| formula | space group | system | theory | remark | substitution energy [eV] |
|---|---|---|---|---|---|
| MnCo3Al2 | P4/mmm | Hg substituting for Al, 1 in 8 | PBEsol | - | 2.7 |
| CsVMo2O8 | P-3 | W substituting for Mo, 1 in 6 | PBEsol | - | -0.5 |
| elemental chromium | Pm-3n | Ta_Cr (14-fold site), 1-in-32 replacement | PET-OMAD-S (machine-learned potential) | - | 0.7 |
| OsRuP4 | P2/m | Co_Ru, 1-in-8 replacement | PBEsol | - | 0.6 |
| Ta2Si | Pnma | Ru substituting for Ta (10-fold site), 1 in 16 | r2SCAN+rVV10 | - | 0.6 |
| chalcopyrite AgAlTe2 | - | Bi substituting for Al, 1-in-8 replacement | r²SCAN | - | 1.7 |
| PtPdTe2Se2 | Pc | I_Te (next to 1 Pd, 2 Pt and 1 Se), 1-in-8 replacement | SCAN+rVV10 | doubtful: it includes the strain energy of another functional's geometry | 0.6 |
| rock-salt cadmium(II) selenide | - | Gd_Cd, 1-in-16 replacement | PBEsol | doubtful | -3.8 |
| Pt2Cu2Al | R-3m | Au_Pt, 1-in-14 replacement | r²SCAN | - | 0.3 |
| zinc(II) oxalate | P21/c | Ga_Zn, 1-in-6 replacement | r2SCAN+D3(BJ)-ATM | - | 1.2 |
| rock-salt aluminium nitride | - | Fe_Al, 1-in-16 replacement | PET-OMat-S (machine-learned potential) | - | 3.5 |
| Hg5SeTe4 | Cm | Ag_Hg (site 5 of 5), 1-in-15 replacement | HSE06 | doubtful: it includes the strain energy of another functional's geometry | 0.7 |
| HfTi2Al4 | I4/mmm | Pb_Al, 1-in-16 replacement | HSE06 | - | 1.1 |
| ZrTiSe3Te | P3m1 | Hf_Ti, 1-in-4 replacement | HSE06+D3(BJ) | - | -0.5 |
| Zr3WN6 | Cmc21 | substitutional vanadium impurity at the W site, 1-in-4 replacement | PET-OMAD-S (machine-learned potential) | - | -0.6 |
| L12 Ni3Sn | - | Ir_Ni, 1-in-24 replacement | r²SCAN | - | 0.3 |